First-principles data

Within B3LYP-D4/C-PCM, the first intermediate of Ge–O bond scission in Ge(OH)₃-OGe(OH)₃ (GeO₂ cluster model) by H₃PO₄ in water (4 further explicit waters, etchant at 1 mol/L, associative path; at this point: adduct) is found to have a Ge–O(leaving group) distance of 1.808 angstrom.
the second intermediate in the aqueous cleavage of the Ge-O bond of Ge(OH)3-OSiH3 (a cluster model of SiGe's oxide) by OH⁻ (6 further explicit waters, etchant at 1 mol/L, associative path; at this point: adduct) was studied in B3LYP-D4/C-PCM, where its Ge–O(leaving group) distance equals 1.912 angstrom.
the third intermediate in the aqueous cleavage of the Ge-O bond of Ge(OH)F2-OSiH3 (a cluster model of SiGe's oxide) by HF with H3O⁺ (3 further explicit waters, etchant at 1 mol/L, its parts already together, associative path; at this point: adduct) was studied in B3LYP-D4/C-PCM, where its Ge–O(leaving group) distance equals 1.988 angstrom.
Within B3LYP-D4/C-PCM, the third transition state in the aqueous cleavage of the Ge-O bond of GeF3-OSi(OH)3 (a cluster model of a silicate of Ge) by HCl (3 further explicit waters, etchant at 1 mol/L, its parts already together, associative path; at this point: H transfer) is found to have a Ge–O(leaving group) distance of 1.958 angstrom and a magnitude of the unstable-mode frequency of 397 1/cm.